Computed values

crystal; case; theory; remark; thermochemical threshold at 0 K [eV]
gas-phase dissociative ionization e⁻ + SiHMeCl → SiMeCl + H⁺ + 2 e⁻; -; PBE0-D3(BJ)//ωB97X-D3(BJ); not checked against measurements; 16.14
gas-phase dissociative electron attachment e⁻ + WF6(SMe2) → WF5(SMe2)⁻ + F; -; B2GP-PLYP-D3(BJ)//ωB97X-D3(BJ); not checked against measurements; 2.04
gas-phase ion-pair formation e⁻ + AlH2(iBu) → AlH(iBu)⁺ + H⁻ + e⁻; -; PBE0-D3(BJ)//ωB97X-D3(BJ); not checked against measurements; 8.95
gas-phase ion-pair dissociation e⁻ + SnF(OH)2 → Sn(OH)2⁺ + F⁻ + e⁻; -; r²SCAN-D4//ωB97X-D3(BJ); not checked against measurements; 9.06
gas-phase dissociative electron attachment e⁻ + Co(tBu-dad) → Co⁻ + tBu-dad; tBu-dad: 1,4-di-tert-butyl-1,4-diazabutadiene; ωB97M-V//ωB97X-D3(BJ); "not checked against measurements; a ground state's spin is unsure"; 1.10
gas-phase dissociative electron attachment e⁻ + MoF5(NHtBu) → MoF5⁻ + NHtBu; -; PBE0-D3(BJ)//ωB97X-D3(BJ); not checked against measurements; -1.07
gas-phase electron-impact dissociative ionization SnCl(OH) + e⁻ → OH⁺ + SnCl + 2e⁻; -; ωB97M-V//ωB97X-D3(BJ); not checked against measurements; 16.95
dissociative ionization of gaseous ZnCl(O2CH) to ZnCl⁺ + O2CH + 2e⁻ by electron impact; -; B2GP-PLYP-D3(BJ)//ωB97X-D3(BJ); not checked against measurements; 13.45
gas-phase ion-pair process e + C4H2 → C2H⁺ + C2H⁻ + e; parent molecule: butadiyne; B2GP-PLYP-D3(BJ)//ωB97X-D3(BJ); not checked against measurements; 15.70
process SiFClI2(g) + e⁻ → SiClI2(g) + F⁺(g) + 2e⁻; -; B2GP-PLYP-D3(BJ)//ωB97X-D3(BJ); not checked against measurements; 23.57
dissociative ionization of gaseous TiCl3(O2CH) to TiCl3⁺ + O2CH + 2e⁻ by electron impact; -; r²SCAN-D4//ωB97X-D3(BJ); not checked against measurements; 12.69
gas-phase dissociative ionization e⁻ + SiMeBr → SiMe + Br⁺ + 2 e⁻; -; CCSD(T)//ωB97X-D3(BJ); not checked against measurements; 15.48
gas-phase dissociative electron attachment e⁻ + Ti(NH2)2(NMe2) → Ti(NH2)(NMe2)⁻ + NH2; -; PBE0-D3(BJ)//ωB97X-D3(BJ); not checked against measurements; 3.71
the gas-phase dissociative ionization e⁻ + W(CO)2 → W(CO) + CO⁺ + 2 e⁻; -; CCSD(T)//ωB97X-D3(BJ); "not checked against measurements; a ground state's spin is unsure"; 16.09
reaction CF3CH=CHF(g) + e⁻ → CF3CHCF(g) + H⁻(g); parent molecule: (E)-1,3,3,3-tetrafluoropropene; CCSD(T)//ωB97X-D3(BJ); not checked against measurements; 4.13
the gas-phase dissociative electron attachment e⁻ + Ru(allyl)Br(CO)3 → Ru(allyl)(CO)3 + Br⁻; -; ωB97M-V//ωB97X-D3(BJ); not checked against measurements; -0.27
reaction Ir(NH2)(g) + e⁻ → Ir⁺(g) + NH2⁻(g) + e⁻; -; ωB97M-V//ωB97X-D3(BJ); "not checked against measurements; a ground state's spin is unsure"; 11.30
gas-phase dissociative ionization e⁻ + Se(SiMe3)F → SeF⁺ + SiMe3 + 2 e⁻; -; r²SCAN-D4//ωB97X-D3(BJ); not checked against measurements; 12.99
gas-phase dissociative ionization e⁻ + GeHMe2Cl → GeHMeCl + CH3⁺ + 2 e⁻; -; PBE0-D3(BJ)//ωB97X-D3(BJ); not checked against measurements; 13.30
gas-phase dissociative ionization e⁻ + InH2(NHMe) → InH(NHMe) + H⁺ + 2 e⁻; -; ωB97M-V//ωB97X-D3(BJ); not checked against measurements; 16.55
MoOCl + H⁻ channel of DEA to gaseous Mo(O)HCl; -; PBE0-D3(BJ)//ωB97X-D3(BJ); not checked against measurements; 2.22
dissociative ionization of gaseous TiCl(OH) to TiCl⁺ + OH + 2e⁻ by electron impact; -; r²SCAN-D4//ωB97X-D3(BJ); not checked against measurements; 12.35
the gas-phase ion-pair formation e⁻ + Zr(MeCp)Me → Zr(MeCp)⁺ + CH3⁻ + e⁻; -; r²SCAN-D4//ωB97X-D3(BJ); not checked against measurements; 8.35
gas-phase ion-pair formation e⁻ + InMe3(OMe2) → InMe2(OMe2)⁺ + CH3⁻ + e⁻; -; B2GP-PLYP-D3(BJ)//ωB97X-D3(BJ); not checked against measurements; 7.77
gas-phase dissociative electron attachment e⁻ + MoO2(OMe) → MoO(OMe)⁻ + O; -; r²SCAN-D4//ωB97X-D3(BJ); not checked against measurements; 5.81
gas-phase ion-pair formation e⁻ + IMe → C4H5N2⁻ (SMILES C[N+]1=[C-][N]C=C1) + CH3⁺ + e⁻; parent molecule: 1,3-dimethylimidazol-2-ylidene; ωB97M-V//ωB97X-D3(BJ); not checked against measurements; 11.27
gas-phase electron-impact dissociative ionization Al(OH)3 + e⁻ → OH⁺ + Al(OH)2 + 2e⁻; -; B2GP-PLYP-D3(BJ)//ωB97X-D3(BJ); not checked against measurements; 18.42
gas-phase dissociative electron attachment e⁻ + IrCp(C2H4) → Ir(C2H4)⁻ + Cp; -; ωB97M-V//ωB97X-D3(BJ); "not checked against measurements; a ground state's spin is unsure; spin-contaminated"; 3.36
gas-phase ion-pair dissociation e⁻ + InCl3(CO) → InCl2(CO)⁺ + Cl⁻ + e⁻; -; B2GP-PLYP-D3(BJ)//ωB97X-D3(BJ); not checked against measurements; 7.89
gas-phase dissociative electron attachment e⁻ + InH2(OEt) → InH2 + OEt⁻; -; B2GP-PLYP-D3(BJ)//ωB97X-D3(BJ); not checked against measurements; 1.78
ScH(OH) + H⁻ channel of DEA to gaseous ScH2(OH); -; CCSD(T)//ωB97X-D3(BJ); not checked against measurements; 2.46
the gas-phase dissociative ionization e⁻ + MoMeCl3 → MoCl3 + CH3⁺ + 2 e⁻; -; ωB97M-V//ωB97X-D3(BJ); not checked against measurements; 11.96